Simulation summary

Q: What does optB88-vdW give for Rb₄CsI₅ (space group Immm)?
A: The harmonic mean of the directional hole effective masses is 1.196 m_e.

Task: estimate the DFT (LDA) result for MgAlGaS2Se2 (space group P1) (remark: doubtful).
Answer: harmonic mean of the directional hole effective masses 1.292 m_e

Q: What does rev-vdW-DF2 give for an atomically thin sheet of As₅P (space group Aem2) (1 layer)?
A: The harmonic mean of the directional hole effective masses is 0.165 m_e.

Task: estimate the r2SCAN+D3(BJ) result for an atomically thin sheet of In₂SeS (space group P6₃mc) (1 layer).
Answer: harmonic mean of the directional hole effective masses 3.902 m_e

Task: estimate the DFT-HSE06 result for Al₂Ga₂TeSe₅ (space group P1) (remark: doubtful).
Answer: harmonic mean of the directional hole effective masses 0.508 m_e

Task: estimate the DFT-r2SCAN result for Nb₂Sr₃O₈ (space group R3̄m).
Answer: harmonic mean of the directional hole effective masses 2.236 m_e and median ħω of optical transitions 8.894 eV

Q: What does DFT-PBEsol give for ZrKRbCl₆ (space group I4̄) (remark: doubtful)?
A: The harmonic mean of the directional hole effective masses is 2.297 m_e.

Q: What does DFT-r2SCAN give for ReKClF₅ (space group I4mm) (remark: doubtful)?
A: The harmonic mean of the directional hole effective masses is 5.679 m_e.

Task: estimate the DFT-r2SCAN result for NbTa₃In₄O₁₆ (space group C2) (remark: doubtful).
Answer: harmonic mean of the directional hole effective masses 3.242 m_e

Task: estimate the optB86b-vdW result for W2S3Te (space group Cm).
Answer: harmonic mean of the directional hole effective masses 0.902 m_e

Q: What does DFT-HSE06 give for rutile-type zirconium dioxide (space group P4₂/mnm)?
A: The harmonic mean of the directional hole effective masses is 1.861 m_e.

Task: estimate the DFT-r2SCAN result for Ag₂GeS₃ (space group Cc).
Answer: harmonic mean of the directional hole effective masses 0.504 m_e